Computed values

compound & symmetry & case & lab value & theory & remark & result \\
\hline
LiSr2NH2 & Pnma & - & - & DD-r2SCANH with spin-orbit coupling & - & excess of the least direct gap over the band gap by DD-r2SCANH 0.10 eV \\
GaCo$_{2}$Hf$_{2}$ & Immm, orthorhombic & - & - & r2SCAN & - & net magnetic moment 0.31 μB per atom \\
NbGe & Cmcm, orthorhombic & - & - & r2SCAN & - & volume 16.7 Å³ per atom \\
RhScSb(201) surface & Pnma, orthorhombic & slab: large & - & RPBE & - & adsorption energy of N by RPBE -1.51 eV; adsorption energy of O by RPBE -2.35 eV; adsorption energy of N less that of O by RPBE 0.841 eV \\
B$_{4}$PF$_{9}$ & Pnma, orthorhombic & - & - & r2SCAN & - & formation energy -2.39 eV per atom \\
GaSc$_{3}$O$_{6}$ & Ia$\bar{3}$, cubic & - & - & the study of doping limits (r2SCAN, against HSE06's band edges) & - & p-type doping limit above the valence-band top 0.93 eV; n-type doping limit below the conduction-band bottom 0.22 eV \\
Bi4P3Te & Pm & - & - & r2SCAN+rVV10 & - & net magnetic moment 0.00 μB per atom \\
Zr$_{5}$HfN$_{5}$(20$\bar{1}$) surface & C2/m, monoclinic & - & - & r2SCAN & - & surface energy 1.65 J/m² \\
MgZnS2 & Pna21 & (110) surface & - & r2SCAN & - & surface energy 0.54 J/m² \\
CuBiSe & Pnma, orthorhombic & - & - & r2SCAN+rVV10 & - & bulk modulus 52 GPa \\
VMg$_{2}$O$_{4}$ & I4$_{1}$/amd, tetragonal & - & - & r2SCAN & - & volume 10.3 Å³ per atom \\
BaReN3 & C2/c & - & - & r2SCAN & - & net magnetic moment 0.00 μB per atom \\
Na$_{6}$Si$_{2}$Se$_{7}$ & C2/c, monoclinic & - & Na6Si2Se7 (monoclinic): density 3.24 g/cm³ & r2SCAN+rVV10 & - & density 3.29 g/cm³; energy above competing phases 1 meV/atom; cohesive energy 3.44 eV/atom \\
Y2FeCrO6 & P21/c & - & - & a search for hops corrected in HSE06 (with a learned potential, which alone relaxed some or all structures) & here with no correction for the supercell's size & migration barrier for O by vacancies along the easiest path, by HSE06 0.78 eV \\
Ga$_{2}$Zr$_{5}$C$_{3}$ & R$\bar{3}$m, rhombohedral & - & - & r2SCAN & - & bulk modulus 147 GPa \\
ordered Mg$_{0.75}$Cd$_{0.25}$Se & Pmn2$_{1}$, orthorhombic & - & - & G0W0 with spin-orbit coupling & - & theoretical band gap 3.76 eV \\
RhBi2 & P21/c & - & density 11.86 g/cm³ (α, pycnometric) & r2SCAN+rVV10 & - & density 11.81 g/cm³; energy above competing phases -49 meV/atom; cohesive energy 3.87 eV/atom; states at Fermi level 0.16 per eV per atom \\
Ga$_{2}$Sr$_{5}$As$_{6}$ & Pbam, orthorhombic & - & - & HSE06 & - & theoretical band gap 0.53 eV \\
ZrSc$_{2}$O$_{5}$ & Pnma, orthorhombic & - & - & r2SCAN & - & bulk modulus 122 GPa \\
Hf$_{3}$C$_{2}$N & P$\bar{3}$m1, trigonal & dilute limit of Os doping & - & PBEsol & - & heat of solution of Os 2.35 eV; heat of solution of Os at saturation 2.35 eV; change of volume by one atom of Os -5.5 Å³ \\
ordered Ta$_{0.5}$Nb$_{0.5}$O$_{2}$(010) surface & C2/m, monoclinic & - & - & r2SCAN & - & surface energy 1.12 J/m² \\
Sn$_{3}$Zr$_{5}$Si & P6$_{3}$/mcm, hexagonal & - & - & r2SCAN & - & density 7.29 g/cm³; energy above competing phases -49 meV/atom; cohesive energy 5.54 eV/atom; states at Fermi level 0.52 per eV per atom \\
AlTa$_{3}$ & Pm$\bar{3}$n, cubic & spin-paired calculation & AlTa3 (phase not stated): formation enthalpy -37.2 kJ/mol, or -0.0964 eV/atom (298 K, Knudsen effusion mass spectrometry) & r2SCAN & - & formation energy -0.15 eV per atom \\
Zn$_{2}$SiTe$_{4}$ & I$\bar{4}$, tetragonal & - & - & r2SCAN & - & volume 29.7 Å³ per atom \\
Sc$_{2}$Th & Cmcm, orthorhombic & - & - & r2SCAN & - & net magnetic moment 0.00 μB per atom \\
Al$_{7}$Pd$_{4}$Y$_{3}$(20$\bar{1}$) surface & C2/m, monoclinic & - & - & r2SCAN+rVV10 & - & work function 4.20 eV \\
LuAl$_{31}$Sb$_{16}$P$_{16}$ & C2 & - & - & HSEsol & - & theoretical band gap 1.73 eV \\
SmMgCo & Cmcm & (150) surface & - & r2SCAN & - & surface energy 1.02 J/m² \\
ordered Sn$_{0.125}$Ge$_{0.875}$(331) surface & P$\bar{4}$3m, cubic & - & - & r2SCAN+rVV10 & - & surface energy 1.24 J/m² \\
W$_{2}$Nb$_{3}$B$_{6}$(081) surface & Cmmm, orthorhombic & - & - & r2SCAN & - & work function 4.59 eV \\
Ba4Ir3O10 & Cmce & - & - & r2SCAN & - & theoretical band gap 0.00 eV \\
WLiCl$_{6}$ & R3, rhombohedral & - & - & r2SCAN & - & formation energy -1.31 eV per atom \\